First-principles data

TaPd₄ (I4/m), keeping the TaNi₄ lattice
functional: DFT-r2SCAN
density of states within about 0.2 eV of the Fermi level: 0.555 states/eV per atom